Calculated properties

* zinc-blende SiGe, Cr_Si, an ordered alloy, charge -1, spin 3/2, about C3v symmetry, nucleus: Cr with 4 Ge at 2.45 to 2.46 Å, part of the defect and with the most spin: PBEsol on HSE06 geometries (remark: transition-metal guests' couplings missed their lab check; may be spin-contaminated; the orbital term is left out, and may be large) isotropic ⁵³Cr hyperfine coupling a 8.36 MHz, axial ⁵³Cr hyperfine coupling b (A∥ = a + 2b) -0.93 MHz